Computed values

An O atom (bonded to 2 In and 1 Ga; 3.12 Å from the defect) at interstitial H (charge -1; as a hydroxyl; nearest metals Ga at 2.5 Å, In at 2.5 Å, In at 2.7 Å, In at 2.7 Å and In at 2.8 Å) in amorphous ternary oxide containing indium and gallium in a mole ratio of 1 to 1 was studied in r2SCAN meta-GGA (remark: not checked against measurements; a learned potential made the glass; it may ionize in a larger cell; metals trap two of the electrons, and in HSE06 such forms are almost never as stable as charge +1; includes a lasting rearrangement of the glass; without the cell's charged background, about 0.2 eV higher per unit of positive charge; with the core hole its sign may differ), where its initial-state O 1s core-level shift (CLS) from the mean O binding energy in the defect-free film equals -0.06 eV and its O 1s binding energy shift without final-state effects, relative to the same atom in the absence of the defect equals 0.12 eV.